Pa2OsSi2 (space group Immm) was studied in r2SCAN, where its volume-normalized absorption cross section of a small nanosphere in water (400–700 nm) equals 14 μm²/μm³ and its volume-normalized absorption cross section of a small nanosphere in water (700–1350 nm) equals 4.1 μm²/μm³.
ScNi2B2C (space group I4/mmm) was studied in r2SCAN, where its plasma frequency equals 4.48 eV, its rms electron group velocity at EF equals 3.69 ×10⁵ m/s, its ρ·λ equals 10.0 ×10⁻¹⁶ Ω m², its minimum plasma frequency equals 4.41 eV, its maximum plasma frequency equals 4.51 eV and its resistivity × MFP along the best axis equals 9.90 ×10⁻¹⁶ Ω m².